DFT-r2SCAN predicts that Sn4S5Se2Te (Cm) has an a-axis length of 13.05 Å, a lattice parameter b of 7.613 Å, a c lattice constant of 7.578 Å, a density of 4.908 g/cm³, a mean distance to the closest neighbouring atom of 2.634 Å and a β (conventional cell) of 124.2 degrees.
DFT-r2SCAN predicts that Sc₂PCl (#69) (at p = 9 GPa) has an a-axis length of 6.838 Å, a lattice parameter b of 7.425 Å, a c lattice constant of 11.34 Å, a density of 3.607 g/cm³, a mean distance to the closest neighbouring atom of 2.549 Å and a minimum distance from Cl to its nearest neighbors of 2.497 Å.
DFT-r2SCAN predicts that Mo₂WTa₃ (#38) has an a-axis length of 3.204 Å, a lattice parameter b of 4.639 Å, a c lattice constant of 13.51 Å, a density of 15.19 g/cm³, a mean distance to the closest neighbouring atom of 2.725 Å and a minimum distance from W to its nearest neighbors of 2.695 Å.
DFT-PBEsol gives Ti₂CaSrO₆ (#63) an a-axis length of 7.683 Å, a lattice parameter b of 7.713 Å, a c lattice constant of 7.713 Å, a density of 4.642 g/cm³ and a mean distance to the closest neighbouring atom of 2.056 Å.
PBE+D3(BJ) gives MoWZr₂S₈ (#156) (at p = 3 GPa) an a-axis length of 3.300 Å, a c lattice constant of 23.29 Å, a density of 5.434 g/cm³, a mean distance to the closest neighbouring atom of 2.470 Å, a minimum distance from Zr to its nearest neighbors of 2.505 Å and a maximum first-shell Zr–neighbour separation r_max of 2.514 Å.
PBE+U gives Sb₂V₄O₁₁ (#12) an a-axis length of 14.66 Å, a lattice parameter b of 3.789 Å, a c lattice constant of 10.13 Å and a β (conventional cell) of 132.7 degrees.
DFT-PBE gives GaCuSiO₄ (#9) an a-axis length of 6.047 Å, a lattice parameter b of 10.73 Å, a c lattice constant of 5.754 Å, a density of 4.524 g/cm³, a mean distance to the closest neighbouring atom of 1.709 Å and a β (conventional cell) of 117.6 degrees.
DFT-PBEsol predicts that MoW₂O₉ (#65) (-0.75% [010] uniaxial strain) has an a-axis length of 7.420 Å, a lattice parameter b of 12.70 Å, a c lattice constant of 3.804 Å, a density of 5.629 g/cm³, a mean distance to the closest neighbouring atom of 1.898 Å and a minimum distance from W to its nearest neighbors of 1.899 Å.